Computed values

1. gaseous Sn(iPr)(NMe2), name: (dimethylamido)(isopropyl)tin: ωB97M-V//ωB97X-D3(BJ) multiplicity of the most stable spin state 1
2. gaseous Ru(acac)⁺, cation of: (acetylacetonato)ruthenium: ωB97M-V//ωB97X-D3(BJ) multiplicity of the most stable spin state 3
3. gaseous ReS⁻, anion of: rhenium monosulfide: ωB97M-V//ωB97X-D3(BJ) multiplicity of the most stable spin state 5
4. gaseous VCl3(SMe)⁺, cation of: trichloro(methanethiolato)vanadium: ωB97M-V//ωB97X-D3(BJ) multiplicity of the most stable spin state 1
5. gaseous Mo(PhEt)⁺, cation of: (ethylbenzene)molybdenum: ωB97M-V//ωB97X-D3(BJ) multiplicity of the most stable spin state 2
6. gaseous Nb(NtBu)Br2⁻, anion of: dibromo(tert-butylimido)niobium: ωB97M-V//ωB97X-D3(BJ) multiplicity of the most stable spin state 3
7. gaseous BH(OiPr)⁻, anion of: hydrido(isopropoxo)boron: ωB97M-V//ωB97X-D3(BJ) multiplicity of the most stable spin state 1
8. gaseous AlMe(PH3), name: methyl(phosphine)aluminium: ωB97M-V//ωB97X-D3(BJ) multiplicity of the most stable spin state 1
9. gaseous CrOBr3⁺, cation of: tribromooxochromium: ωB97M-V//ωB97X-D3(BJ) (remark: a ground state's spin is unsure) multiplicity of the most stable spin state 1
10. gaseous Cu(OMe)⁺, cation of: methoxocopper: ωB97M-V//ωB97X-D3(BJ) multiplicity of the most stable spin state 2
11. gaseous Cu(acac)Cl, acac: acetylacetonate: ωB97M-V//ωB97X-D3(BJ) lowest-energy spin multiplicity 2
12. gaseous TiF⁻, anion of: titanium monofluoride: ωB97M-V//ωB97X-D3(BJ) multiplicity of the most stable spin state 3
13. gaseous NiCl2(NCMe)⁺, cation of: (acetonitrile)dichloronickel: ωB97M-V//ωB97X-D3(BJ) (remark: spin-contaminated) multiplicity of the most stable spin state 2
14. gaseous Ir(O2CH)⁻, rearranged, anion of: (formato)iridium: ωB97M-V//ωB97X-D3(BJ) (remark: a ground state's spin is unsure) multiplicity of the most stable spin state 2
15. gaseous NbO, name: niobium monoxide: ωB97M-V//ωB97X-D3(BJ) multiplicity of the most stable spin state 4
16. gaseous MnO2⁻, anion of: manganese dioxide: ωB97M-V//ωB97X-D3(BJ) multiplicity of the most stable spin state 5